First-principles data

Calculations on La3In2 (Immm, no. 71) (-3.6% biaxial strain in the (010) plane) with PBEsol yield a lowest zone-center optical phonon frequency (negative if imaginary) of -43.44 cm-1.
With HSE06, we obtain for NaCd2AlS4 (I-42m) (on the lattice of NaMg2AlS4) a lowest zone-center optical phonon frequency (negative if imaginary) of 63.67 cm-1.
With PBEsol, we obtain for HfNbMo2 (Pm, no. 6) a lowest zone-center optical phonon frequency (negative if imaginary) of 124.0 cm-1, an electron-phonon coupling strength λ of 0.640 and an electronic MFP λ_e (T = 300 K) of 4.935 nm.
With r²SCAN, we obtain for Ta6O (C2/m, no. 12) (at 5 GPa) a lowest zone-center optical phonon frequency (negative if imaginary) of 100.2 cm-1.
Calculations on Cu3P (P6322) with MACE-MPA-0 (machine-learned potential) yield a lowest zone-center optical phonon frequency (negative if imaginary) of -64.29 cm-1.
With PET-OMat-S (machine-learned potential), we obtain for In3Al2N3P2 (R3m, no. 160) (on the lattice of Ga3Al2N3P2) a lowest zone-center optical phonon frequency (negative if imaginary) of -35.28 cm-1.
Calculations on D03 Cu3Al (+2% biaxial strain in the (111) plane) with PBEsol yield a lowest zone-center optical phonon frequency (negative if imaginary) of 141.8 cm-1.
With PBEsol, we obtain for BaNb2O6 (barium metaniobate) (C2/m, no. 12) a lowest zone-center optical phonon frequency (negative if imaginary) of 84.38 cm-1, an average high-frequency dielectric constant of 4.224, an average κ_L at 300 K of 3.319 W m⁻¹ K⁻¹, an average κ_L at 300 K (isotopically pure) of 3.324 W m⁻¹ K⁻¹ and a directionally averaged long-wavelength refractive index of 2.055.
Calculations on Hf2RuCu (Fm-3m, no. 225) (+0.8% uniaxial strain along [110]) with r²SCAN yield a lowest zone-center optical phonon frequency (negative if imaginary) of 113.8 cm-1.
Calculations on CaZn3SeTeS2 (Pmm2, no. 25) with r²SCAN yield a lowest zone-center optical phonon frequency (negative if imaginary) of 45.98 cm-1, an average high-frequency dielectric constant of 5.635 and a directionally averaged long-wavelength refractive index of 2.374.
With SG4, we obtain for TaCu2Al (P4/mmm, no. 123) a lowest zone-center optical phonon frequency (negative if imaginary) of 131.4 cm-1.
With MACE-MPA-0 (machine-learned potential), we obtain for Cu2ZnHfSe4 (I-42m, no. 121) a lowest zone-center optical phonon frequency (negative if imaginary) of 44.02 cm-1.
With PBEsol, we obtain for Ca2Cu2AsSb (P-6m2) (-2.4% biaxial strain in the (10-10) plane) a lowest zone-center optical phonon frequency (negative if imaginary) of 38.21 cm-1.
With r²SCAN, we obtain for AlB2P2As (Imm2, no. 44) (+1% biaxial strain in the (100) plane) a lowest zone-center optical phonon frequency (negative if imaginary) of 129.5 cm-1.
With PBEsol, we obtain for MnCo (Pmma, no. 51) (at 4 GPa) a lowest zone-center optical phonon frequency (negative if imaginary) of 162.3 cm-1.
With r²SCAN, we obtain for CaAl2B2O7 (R32, no. 155) a lowest zone-center optical phonon frequency (negative if imaginary) of 28.76 cm-1, an average κ_L at 300 K of 4.019 W m⁻¹ K⁻¹, a lattice thermal conductivity perpendicular to the c axis at 300 K of 4.363 W m⁻¹ K⁻¹, a κ_L,c(300 K) of 3.333 W m⁻¹ K⁻¹ and an average κ_L at 300 K (isotopically pure) of 4.027 W m⁻¹ K⁻¹.
Calculations on Li2InAsS4 (I-42m, no. 121) with PBEsol yield a lowest zone-center optical phonon frequency (negative if imaginary) of 66.20 cm-1.
Calculations on Ni7PdSi4 (I-42m, no. 121) with PET-OMat-S (machine-learned potential) yield a lowest zone-center optical phonon frequency (negative if imaginary) of 136.3 cm-1.
With MACE-MPA-0 (machine-learned potential), we obtain for RbCd4P2As (R-3m, no. 166) (+0.5% biaxial strain in the (0001) plane) a lowest zone-center optical phonon frequency (negative if imaginary) of 36.95 cm-1.
With PBEsol, we obtain for In5P3AsSb (Cm, no. 8) a lowest zone-center optical phonon frequency (negative if imaginary) of 39.62 cm-1.
With PET-OMat-S (machine-learned potential), we obtain for Mg2Zn3SSe4 (R3m, no. 160) (+0.8% biaxial strain in the (10-10) plane) a lowest zone-center optical phonon frequency (negative if imaginary) of 35.88 cm-1.
Calculations on TiTaGaC (P-3m1, no. 164) (+1.5% biaxial strain in the (0001) plane) with HSE06 yield a lowest zone-center optical phonon frequency (negative if imaginary) of 79.16 cm-1.
With MEAM (force field), we obtain for PdCu2 (C2/m, no. 12) a lowest zone-center optical phonon frequency (negative if imaginary) of 111.9 cm-1.
With r2SCAN+D4, we obtain for CuInSiS4 (I-4, no. 82) (-0.5% biaxial strain in the (001) plane) a lowest zone-center optical phonon frequency (negative if imaginary) of 85.61 cm-1, an average high-frequency dielectric constant of 6.240 and a directionally averaged long-wavelength refractive index of 2.498.